We ran PBEsol on HSE06 geometries on Ca on Hf's site next to N on O's site in monoclinic HfO2 in P21/c (charge -2, spin 1/2, on the O site with 4 Hf at a mean 2.20 Å, about C1 symmetry, nucleus: O with 2 Hf at 1.96 to 2.04 Å and 1 Ca at 2.21 Å, 2.69 Å from the atom with the most spin) and found that its ¹⁷O A$_{iso}$ is -9.12 MHz, its A$_{dip}$(¹⁷O) (A∥ = A$_{iso}$ + 2A_dip) is -6.07 MHz, its e²qQ/h for ¹⁷O is -0.98 MHz and its spin density integrated over the atom's Voronoi cell is 0.037 electrons.